We ran harmonic transition-state theory on optB88-vdW//rev-vdW-DF2 on c-[C(CH(CH₃)₂)CH₂CH₂CH(CH₃)CHCH]* → c-[C(CH(CH₃)₂)CH₂CH₂C(CH₃)CHCH]* + H* on Ru(10-15) (remark: the same calculation in rev-vdW-DF2 missed its lab check on barriers) and found that its log10(kf/s⁻¹) at 200 °C is 11.1, its log10(kf/s⁻¹) at 300 °C is 11.5, its log10(kf/s⁻¹) at 400 °C is 11.9 and its base-10 logarithm of the per-site reverse rate constant in s⁻¹ at 300 °C and unit coverages is 7.0.
We ran harmonic transition-state theory on RPBE//rev-vdW-DF2 on MoOCl₄* → MoCl₄* + O* on Mo(321) precovered with 10.8 O/nm² (periodic surface cell of 1.11 square nanometres) (remark: the layer rearranges into a higher form than its reference, and a lower one may exist; it may split as it lands; the barrier may be far too high, as the top wasn't joined to the reactant; no saddle, as the path falls straight to the products; may be too fast, as any rise to the separated fragments isn't counted) and found that its log10(kf/s⁻¹) at 200 °C is 6.7, its log10(kf/s⁻¹) at 300 °C is 7.7 and its log10(kf/s⁻¹) at 400 °C is 8.4.